According to r2SCAN+U, Ba$_2$Cu$_2$Te$_4$O$_{11}$Br$_2$ (P$\bar{1}$, no. 2) has an absolute value of the spin moment μ$_S$ at the Cu site (SOC included) of 0.70 μB.
At the r2SCAN+rVV10 level, Rb₃K₂US₆ (C2/m) shows an absolute value of the spin moment μ$_S$ at the U site (SOC included) of 0.17 μB, an absolute value of the spin moment μ$_S$ at the S site (SOC included) of 0.14 μB and a spin contribution to the total magnetic moment with SOC of 1.00 μB per formula unit.
At the r²SCAN level, LiAm$_2$RuO$_6$ (P2$_1$/c, no. 14) shows an absolute value of the spin moment μ$_S$ at the Am site (SOC included) of 5.01 μB, an absolute value of the spin moment μ$_S$ at the Ru site (SOC included) of 1.30 μB, an absolute value of the spin moment μ$_S$ at the O site (SOC included) of 0.14 μB and a spin contribution to the total magnetic moment with SOC of 8.67 μB per formula unit.
According to r²SCAN, Ce2BiON (I-4m2) has an absolute value of the spin moment μ$_S$ at the Ce site (SOC included) of 0.38 μB.
According to r²SCAN, Fe$_4$Ni$_5$Pt$_2$ (C2/m, no. 12) has an absolute value of the spin moment μ$_S$ at the Pt site (SOC included) of 0.33 μB and a spin contribution to the total magnetic moment with SOC of 16.19 μB per formula unit.
At the r2SCAN+rVV10 level, BaSc$_2$Bi$_2$ (I4/mmm, no. 139) shows an absolute value of the spin moment μ$_S$ at the Sc site (SOC included) of 0.56 μB and a spin contribution to the total magnetic moment with SOC of 1.88 μB per formula unit.
According to r2SCAN+U, Na$_2$BaNpCl$_8$ (P2/m, no. 10) has an absolute value of the spin moment μ$_S$ at the Np site (SOC included) of 2.73 μB and a spin contribution to the total magnetic moment with SOC of 2.87 μB per formula unit.
At the r²SCAN level, Sc$_2$HfCo$_2$ (Cmmm, no. 65) shows an absolute value of the spin moment μ$_S$ at the Sc site (SOC included) of 0.20 μB, an absolute value of the spin moment μ$_S$ at the Hf site (SOC included) of 0.21 μB and an absolute value of the spin moment μ$_S$ at the Co site (SOC included) of 1.28 μB.
At the r²SCAN level, FeSn$_2$ (C2/m, no. 12) shows an absolute value of the spin moment μ$_S$ at the Fe site (SOC included) of 2.50 μB and a spin contribution to the total magnetic moment with SOC of 2.26 μB per formula unit.
According to r2SCAN+U, Bi$_3$Cu$_2$Sb$_3$O$_{14}$ (C2/m, no. 12) has an absolute value of the spin moment μ$_S$ at the Cu site (SOC included) of 0.73 μB.
At the r2SCAN+rVV10 level, BaGdCuTe$_2$Se (Cmcm, no. 63) shows an absolute value of the spin moment μ$_S$ at the Gd site (SOC included) of 6.97 μB.
At the r²SCAN level, C36 TaCo$_2$ (P6$_3$/mmc, no. 194) shows an absolute value of the spin moment μ$_S$ at the Ta site (SOC included) of 0.18 μB, an absolute value of the spin moment μ$_S$ at the Co site (SOC included) of 1.60 μB and a spin contribution to the total magnetic moment with SOC of 3.23 μB per formula unit.